Formula, Case, Functional, Remark, Result
MoTe2 (molybdenum telluride), "two-dimensional (2D) nanosheet, +3% equibiaxial in-plane strain", PBEsol, doubtful, mean density of states in a window of roughly ±0.2 eV centred on EF 0.263 states/eV per atom
calcite-type InBO3, "-4.5% biaxial strain parallel to (10-10), zero out-of-plane strain", r2SCAN, -, electron band mass 0.48 m_0